SevenNet-0 (machine-learned potential) predicts that GeCo (space group Pm-3m) has a volume per atom of 12.4 Å3/atom.
DFT-PBEsol predicts that rutile magnesium fluoride (-3.6% biaxial strain in the (001) plane, other dimensions held) has a mean NN distance of 1.914 angstrom, a shortest Mg–neighbor distance in the first coordination shell of 1.914 angstrom and a distance from magnesium to the furthest atom in its first coordination sphere of 1.967 angstrom.